Computed values

| Formula | Symmetry | Case | Functional | Calculated band gap [eV] |
|---|---|---|---|---|
| Hf<sub>2</sub>ZrGeO<sub>8</sub> | I-4 | - | HSE06 | 6.01 |
| ScAl<sub>2</sub>GaN<sub>4</sub> | Pmm2 | in the unit cell of YAl<sub>2</sub>GaN<sub>4</sub> | r²SCANh | 3.73 |